Computed values

| compound | case | functional | shortest Hf-Mo distance from the solute [Å] | Bader charge of the Hf solute [e] | Voronoi volume of the Hf solute [Å³] |
|---|---|---|---|---|---|
| Hf-doped Σ11 (332)[1-10] symmetric tilt grain boundary in bcc Mo | most stable site, solute coverage of 1 atom per 0.93 nm² | DFT-r2SCAN | 2.78 | 1.28 | 18.9 |